DFT results

1. RbTi₃PbBi₄ (space group P6/mmm, #191), non-spin-polarized: r²SCAN crystallographic density Dx 7.60 g cm⁻³, cohesive energy per atom 3.30 eV per atom, density of states at the Fermi level 0.41 per eV per atom
2. Sc₂Ti₂Mn₃Fe₅ (space group P6̄m2, #187): r²SCAN crystallographic density Dx 6.02 g cm⁻³, energy above the convex hull of competing phases 59 meV atom⁻¹, cohesive energy per atom 4.33 eV per atom, density of states at the Fermi level 0.57 per eV per atom
3. Li₂YScO₄ (space group P2/c, #13): r²SCAN crystallographic density Dx 3.87 g cm⁻³, energy above the convex hull of competing phases 33 meV atom⁻¹, cohesive energy per atom 6.01 eV per atom
4. NiNbSe₃ (space group P2₁/m, #11): r2SCAN+rVV10 crystallographic density Dx 6.21 g cm⁻³, energy above the convex hull of competing phases 48 meV atom⁻¹, cohesive energy per atom 4.68 eV per atom, density of states at the Fermi level 0.63 per eV per atom
5. GdN (space group Fm-3m): r²SCAN crystallographic density Dx 9.24 g cm⁻³, cohesive energy per atom 6.18 eV per atom, density of states at the Fermi level 0.03 per eV per atom; vs experiment: density = 9.1 g/cm³ (NaCl type)
6. Y(CO₃)(OH)·H₂O (space group Cmc2₁, #36): r2SCAN+rVV10 crystallographic density Dx 3.41 g cm⁻³, energy above the convex hull of competing phases 43 meV atom⁻¹, cohesive energy per atom 5.28 eV per atom
7. FeO₂ (iron dioxide) (space group I4̄2d, #122): r2SCAN+U crystallographic density Dx 3.31 g cm⁻³, energy above the convex hull of competing phases 449 meV atom⁻¹
8. rutile-type cobalt(II) fluoride: r2SCAN+U crystallographic density Dx 4.58 g cm⁻³, energy above the convex hull of competing phases -469 meV atom⁻¹; vs experiment: density = 4.46 g/cm³ (tetragonal)
9. CsYF₄ (space group Cmcm, #63): r²SCAN crystallographic density Dx 3.74 g cm⁻³, energy above the convex hull of competing phases 41 meV atom⁻¹, cohesive energy per atom 5.34 eV per atom
10. B₂O₃ (boron oxide) (space group I2₁3, #199), non-spin-polarized: GGA-PBE crystallographic density Dx 1.40 g cm⁻³, cohesive energy per atom 6.74 eV per atom; vs experiment: B2O3 (amorphous): density = 1.8 g/cm³; B2O3 (phase not stated): cohesive energy = 3145.7 kJ/mol (298.15 K, enthalpy of atomisation at 298 K)
11. NaEuO₂ (space group R3̄m, #166): r²SCAN crystallographic density Dx 5.93 g cm⁻³, energy above the convex hull of competing phases -74 meV atom⁻¹, cohesive energy per atom 4.80 eV per atom
12. Ti₂PS (space group P6₃/mmc, #194): GGA-PBE crystallographic density Dx 4.30 g cm⁻³, cohesive energy per atom 5.53 eV per atom, density of states at the Fermi level 0.66 per eV per atom
13. Zn₂NiO₄ (space group Imma, #74): GGA-PBE crystallographic density Dx 5.70 g cm⁻³, energy above the convex hull of competing phases 48 meV atom⁻¹, cohesive energy per atom 3.85 eV per atom, density of states at the Fermi level 0.39 per eV per atom
14. Sc₃O₃(AsO₄) (space group R3m, #160): r²SCAN crystallographic density Dx 3.57 g cm⁻³, energy above the convex hull of competing phases 61 meV atom⁻¹, cohesive energy per atom 6.21 eV per atom
15. Co(OH)₂ (cobalt hydroxide) (space group Cmc2₁, #36): r2SCAN+rVV10 crystallographic density Dx 4.00 g cm⁻³, energy above the convex hull of competing phases 63 meV atom⁻¹, cohesive energy per atom 4.14 eV per atom; vs experiment: Co(OH)2 (β, C6 type, P-3m1): density = 3.81 g/cm³
16. Ba₄Al₅ (space group P6₃/mmc, #194): r²SCAN crystallographic density Dx 3.93 g cm⁻³; vs experiment: density = 3.88 g/cm³ (single crystal, measured density)
17. NaCr5Te6Se2 (space group C2/m): r²SCAN crystallographic density Dx 5.61 g cm⁻³, energy above the convex hull of competing phases 11 meV atom⁻¹, cohesive energy per atom 3.29 eV per atom, density of states at the Fermi level 0.04 per eV per atom
18. MnWO₅ (space group P1̄, #2): r2SCAN+U crystallographic density Dx 7.22 g cm⁻³, energy above the convex hull of competing phases 68 meV atom⁻¹
19. InGaTe₂ (space group Cmc2₁, #36): r²SCAN crystallographic density Dx 5.26 g cm⁻³, energy above the convex hull of competing phases 12 meV atom⁻¹, cohesive energy per atom 2.90 eV per atom
20. NaHS (sodium hydrosulfide) (space group P2₁/m, #11): r²SCAN crystallographic density Dx 1.83 g cm⁻³, cohesive energy per atom 2.93 eV per atom; vs experiment: NaHS (R-3m): density = 1.79 g/cm³ (298 K)
21. W₃CoB (space group Cmcm, #63), non-spin-polarized: r²SCAN crystallographic density Dx 15.93 g cm⁻³, cohesive energy per atom 6.84 eV per atom, density of states at the Fermi level 0.81 per eV per atom
22. Ca4Mg4Co3H19 (space group R3m): r²SCAN crystallographic density Dx 2.59 g cm⁻³, cohesive energy per atom 2.93 eV per atom
23. LiSrCa₂Ag (space group Amm2, #38): r²SCAN crystallographic density Dx 2.75 g cm⁻³, energy above the convex hull of competing phases 23 meV atom⁻¹, cohesive energy per atom 2.20 eV per atom, density of states at the Fermi level 0.88 per eV per atom
24. BaCuScS3 (space group Cmcm): r²SCAN crystallographic density Dx 4.43 g cm⁻³, energy above the convex hull of competing phases -76 meV atom⁻¹, cohesive energy per atom 5.03 eV per atom
25. PuCrH₉ (space group P6̄m2, #187): r²SCAN crystallographic density Dx 6.66 g cm⁻³, energy above the convex hull of competing phases 91 meV atom⁻¹, cohesive energy per atom 2.65 eV per atom
26. CaMnO₂ (space group Pmmn, #59): GGA-PBEsol crystallographic density Dx 4.43 g cm⁻³
27. MoSe₃ (molybdenum triselenide) (space group Amm2, #38): r2SCAN+D4 crystallographic density Dx 5.25 g cm⁻³, energy above the convex hull of competing phases 421 meV atom⁻¹
28. Rb2PtAs2 (space group Cmcm): GGA-PBE crystallographic density Dx 5.34 g cm⁻³, energy above the convex hull of competing phases -133 meV atom⁻¹, cohesive energy per atom 3.10 eV per atom
29. CsMnPdF₆ (space group P4₁, #76): r2SCAN+rVV10 crystallographic density Dx 4.64 g cm⁻³, energy above the convex hull of competing phases 46 meV atom⁻¹, cohesive energy per atom 4.04 eV per atom
30. As₂TeSeS (space group P1, #1): r2SCAN+D4 crystallographic density Dx 4.49 g cm⁻³, energy above the convex hull of competing phases 57 meV atom⁻¹
31. Li4Cr3O8 (space group F222): r²SCAN crystallographic density Dx 3.91 g cm⁻³, energy above the convex hull of competing phases 109 meV atom⁻¹, cohesive energy per atom 4.82 eV per atom, density of states at the Fermi level 0.45 per eV per atom
32. NaGeON (space group Pca2₁, #29): r²SCAN crystallographic density Dx 4.03 g cm⁻³, energy above the convex hull of competing phases -38 meV atom⁻¹, cohesive energy per atom 4.33 eV per atom